At the HISS level, a (10$\bar{1}$0) thin film of TaCrGe (film thickness ~12 Å, plane indexed on the ordered lattice) (remark: doubtful) shows a work function of 4.4 eV.

At the PBEsol level, the (10-11) surface of Mg3Zr2 (R-3m) (11.0 Å film) shows a work function of 3.7 eV.